1. unsupported 6-cation-layer ZrO2 (001) slab cleaved from the monoclinic P21/c phase, 2×1 cell, bare, doped with 1 Ti for Zr per 54 Å² cell, dopants in the middle layers: r2SCAN+rVV10 (remark: not checked against measurements) solution energy E_sol referenced to rutile-phase TiO2 and monoclinic ZrO2 0.272 eV per Ti, absolute change on doping in the vacuum-level difference between the two faces 0.06 eV